{"formula": "bare Mo(110) surface", "case": "reaction MoO2Cl2 → MoO2Cl* + Cl* at a full inhibitor layer of CF3COOH (bound by CF3COOH → C2OF3* + O* + ½ H2; 3.9 per nm²), slab cell with a surface area of 1.54 nm²", "xc": "rev-vdW-DF2//r2SCAN+rVV10", "remark": "not checked against measurements", "adsorbed-product state energy with respect to the isolated reactants [eV]": -0.41}
{"formula": "loss of a C atom from CCHCHCHC* to the Ru(10-11) surface, leaving CHCHCHC* + C*", "xc": "RPBE//rev-vdW-DF2", "remark": "not checked against measurements", "energy change of the surface reaction, each species adsorbed on its own [eV]": -0.34}